Simulation summary

Within MACE-MPA-0+D3(BJ) (machine-learned potential), C8H5NiS5 (P21) (at 6 GPa) (remark: doubtful: it relaxed to a cell whose proportions differ from the given one's by over 8%; without LO-TO splitting) is found to have a highest zone-center phonon frequency of 3192 cm-1.